Simulation summary

Crystal  Symmetry  Case  Method  Result
Zn$_{2}$CdHgAs$_{8}$  C222  -  DFT-PBEsol  highest phonon frequency at q = 0 for the cell used in the calculation 255.7 cm⁻¹; enthalpy of mixing ΔH$_{mix}$ from the F222 end members ZnCdAs$_{4}$ and ZnHgAs$_{4}$ 0.343 meV/atom
CoCu  P4/nmm  (100) slab, 5.4 Å thick film  MACE-MPA-0 (machine-learned potential)  specific surface energy 1.83 J/m2